Simulation summary

At the HSE06 ΔSCF on r2SCAN+rVV10 geometries level, a surface Hf atom (bonded to 6 O, and to S of the adsorbate; 1.1 Å below the adsorbate-free surface's top heavy atom) beside intact adsorbed H2S on hydroxylated monoclinic HfO2(001), with 7.6 bridging OH per nm² (coverage 0.95 per nm²) (remark: its lab check passed, but had no case like this; less sure for a transition metal in a compound) shows a core-level Hf 4f7/2 binding-energy shift (relative to the substrate's own line) of -0.01 eV.